DFT results

DFT-r2SCAN run on Ta3 V8 Zr1 [P3m1] finished: lattice constant a = 5.095 Å, unit-cell parameter c = 8.150 Å
DFT-r2SCAN run on Mo1 N4 Ti3 [C2/m] finished: lattice constant a = 5.183 Å, b = 2.996 Å, unit-cell parameter c = 10.10 Å, density = 6.355 g cm⁻³, ⟨dNN⟩ = 2.115 Å, mean nearest-neighbour (NN) distance of titanium for a coordination number of 6 = 2.111 Å
DFT-r2SCAN run on Si7 Sn1 [P2_1/m], In at the Sn position, 1 out of 8 finished: lattice constant a = 6.879 Å, b = 3.855 Å, unit-cell parameter c = 13.21 Å, average distance from the dopant site to its 4 nearest neighbors = 2.648 Å, relative change in volume per atom = -0.503 %
DFT-PBEsol run on MgZnS2 [Cm] finished: lattice constant a = 12.90 Å, b = 3.880 Å, unit-cell parameter c = 6.759 Å, density = 3.065 g cm⁻³, ⟨dNN⟩ = 2.353 Å, β (conventional cell) = 99.84 degrees
DFT-r2SCAN run on Al1 In5 N1 P5 [Cm] finished: lattice constant a = 20.92 Å, b = 4.009 Å, unit-cell parameter c = 6.962 Å
DFT-r2SCAN run on A15 Cr3Ir, Nb at the Cr position, 1 out of 24 finished: lattice constant a = 4.637 Å, average distance from the dopant site to its 14 nearest neighbors = 2.743 Å, relative change in volume per atom = 1.717 %
DFT-PBEsol run on Pt5 Pu1 [F-43m], Au at the Pt position (6-fold site), 1 out of 20 (remark: not the ground state) finished: lattice constant a = 7.430 Å, average distance from the dopant site to its 6 nearest neighbors = 2.650 Å, relative change in volume per atom = 0.605 %
DFT-PBEsol run on hedyphane (Ca2Pb3As3O12Cl) finished: lattice constant a = 10.21 Å, unit-cell parameter c = 7.062 Å, density = 6.008 g cm⁻³, ⟨dNN⟩ = 1.931 Å, mean nearest-neighbour (NN) distance of chlorine for a coordination number of 14 = 3.280 Å; vs measured: a = 10.14, c = 7.185 Å (hedyphane), density 5.81 g/cm³ (hedyphane, average value for the mineral)
DFT-r2SCAN run on Hf1 O6 Sr4 [R-3c] finished: lattice constant a = 9.924 Å, unit-cell parameter c = 12.12 Å
DFT-HSE06 run on Ge4 Se2 Sn3 Te5 [Cm] finished: lattice constant a = 7.784 Å, b = 4.233 Å, unit-cell parameter c = 24.48 Å, β (conventional cell) = 98.07 degrees
DFT-r2SCAN run on TiNbMo4 [Cmmm] finished: lattice constant a = 4.469 Å, b = 9.610 Å, unit-cell parameter c = 4.471 Å, density = 9.072 g cm⁻³, ⟨dNN⟩ = 2.715 Å, minimum distance between any two atoms = 2.679 Å
DFT-r2SCAN run on As1 Au1 Sr1 [P-6m2] finished: lattice constant a = 4.451 Å, unit-cell parameter c = 4.376 Å
DFT-r2SCAN run on Ag3 Au1 Sc2 [P4mm] finished: lattice constant a = 3.540 Å, unit-cell parameter c = 8.851 Å, density = 9.140 g cm⁻³, ⟨dNN⟩ = 2.873 Å, mean nearest-neighbour (NN) distance of gold for a coordination number of 10 = 2.908 Å
DFT-r2SCAN run on NiV2O6 [Amm2] finished: lattice constant a = 5.142 Å, b = 5.396 Å, unit-cell parameter c = 9.240 Å
DFT-r2SCAN run on cotunnite hafnia, Ag at the Hf position, Ag doping level: 25% finished: lattice constant a = 5.825 Å, b = 3.341 Å, unit-cell parameter c = 6.376 Å, average distance from the dopant site to its 9 nearest neighbors = 2.391 Å, relative change in volume per atom = 4.162 %
DFT-PBEsol run on Ni1 P1 Pt5 [P4/mmm], As at the P position, 1 out of 4 finished: lattice constant a = 3.855 Å, unit-cell parameter c = 6.907 Å, average distance from the dopant site to its 8 nearest neighbors = 2.481 Å
DFT-r2SCAN run on Cr1 P1 Ta1 [P-62m] finished: lattice constant a = 6.424 Å, unit-cell parameter c = 3.310 Å, density = 11.12 g cm⁻³, ⟨dNN⟩ = 2.424 Å, mean nearest-neighbour (NN) distance of tantalum for a coordination number of 11 = 2.692 Å
DFT-r2SCAN run on CuPN2 [I-42d], Ge substituting for N, 5% Ge finished: lattice constant a = 4.545 Å, unit-cell parameter c = 7.767 Å, average distance from the dopant site to its 2 nearest neighbors = 2.174 Å, relative change in volume per atom = 4.778 %
DFT-r2SCAN run on Be12 Br1 Cd4 Te23 Zn8 [P3m1] finished: lattice constant a = 8.371 Å, unit-cell parameter c = 21.02 Å
DFT-r2SCAN run on Mo5 Ta7 [Cmmm], Sc at the Ta position (next to 8 Ta), 1 out of 14 finished: lattice constant a = 6.519 Å, b = 19.49 Å, unit-cell parameter c = 3.217 Å, average distance from the dopant site to its 8 nearest neighbors = 2.887 Å, relative change in volume per atom = 0.781 %
DFT-r2SCAN run on S2 Te1 Zn3 [P6_3mc], As at the Te position, 1 out of 6 finished: lattice constant a = 3.943 Å, unit-cell parameter c = 19.61 Å, average distance from the dopant site to its 4 nearest neighbors = 2.375 Å, relative change in volume per atom = -1.828 %
r²SCAN+D3(BJ) run on Zr2TiS2Se4 [P3m1], Nb substituting for Zr (next to 6 Se), 1 in 8 finished: lattice constant a = 3.642 Å, unit-cell parameter c = 18.03 Å, average distance from the dopant site to its 6 nearest neighbors = 2.609 Å, relative change in volume per atom = -1.632 %
DFT-PBEsol run on Mg5PdZn2 [Fmmm], Ag substituting for Pd, 1 in 4 (remark: doubtful: the k-mesh, or the interpolation on it, may be too coarse) finished: lattice constant a = 9.739 Å, b = 9.837 Å, unit-cell parameter c = 12.49 Å
DFT-r2SCAN run on B2 ruthenium monosilicide, Fe at the Si position, 1 out of 16 finished: lattice constant a = 2.916 Å, average distance from the dopant site to its 8 nearest neighbors = 2.564 Å, relative change in volume per atom = 0.248 %
DFT-r2SCAN run on Ru1 W3 [Pm-3n] finished: lattice constant a = 4.980 Å
DFT-r2SCAN run on Cd1 S6 Se2 Zn7 [P1], Te at the Se position (next to 4 Zn), 1 out of 4 finished: lattice constant a = 3.913 Å, b = 6.812 Å, unit-cell parameter c = 13.40 Å, average distance from the dopant site to its 4 nearest neighbors = 2.564 Å, relative change in volume per atom = 1.577 %
r²SCAN+rVV10 run on HfSn2Pt2S10 [P3m1] finished: lattice constant a = 3.607 Å, unit-cell parameter c = 28.08 Å
DFT-r2SCAN run on Be2Ge2PAs3 [C2], Pb substituting for Ge, 1 in 8 finished: lattice constant a = 12.07 Å, b = 5.391 Å, unit-cell parameter c = 5.385 Å, average distance from the dopant site to its 4 nearest neighbors = 2.613 Å, relative change in volume per atom = 2.253 %
DFT-r2SCAN run on Ag1 Ca2 Cu3 Sn4 [C222], Y at the Ca position, 1 out of 6 finished: lattice constant a = 6.206 Å, b = 6.242 Å, unit-cell parameter c = 11.15 Å, average distance from the dopant site to its 16 nearest neighbors = 3.440 Å, relative change in volume per atom = -0.667 %
DFT-PBEsol run on Cu1 In2 Sn2 [C2/c] finished: lattice constant a = 6.404 Å, b = 11.49 Å, unit-cell parameter c = 6.217 Å, density = 7.706 g cm⁻³, ⟨dNN⟩ = 2.710 Å, β (conventional cell) = 92.14 degrees
DFT-r2SCAN run on Mg2 O4 Sn1 Zn1 [Pm], Li at the Mg position (site 2 of 2), Li doping level: 12.5% finished: lattice constant a = 5.440 Å, b = 3.340 Å, unit-cell parameter c = 5.874 Å, average distance from the dopant site to its 4 nearest neighbors = 2.278 Å, relative change in volume per atom = -0.814 %
DFT-r2SCAN run on Heusler ScNi2In, Lu at the Sc position, 1 out of 8 finished: lattice constant a = 6.240 Å, average distance from the dopant site to its 8 nearest neighbors = 2.744 Å, relative change in volume per atom = 0.862 %